First-principles data

compound  system  method  remark  O 1s XPS binding energy shift (initial-state approximation) referenced to the mean of all O sites in the defect-free film [eV]  initial-state contribution to the O 1s binding energy shift, referenced to the same atom with no defect present [eV]
InGaZnO<sub>4</sub> (amorphous, quench rate = 270 K/ps)  O atom (bonded to 3 In, 1 Ga and 1 Zn; to 2 In, 1 Ga and 1 Zn without the defect; 3.11 Å from the defect) at an O vacancy holding two H (charge 0; as two H on metals; the missing O was bonded to 1 In, 1 Ga and 2 Zn; nearest metals Ga at 1.9 Å, Zn at 2.1 Å, Zn at 3.1 Å, In at 3.3 Å and In at 3.4 Å)  r2SCAN  not checked against measurements; a learned potential made the glass; includes a lasting rearrangement of the glass; with the core hole its sign may differ  0.27  0.08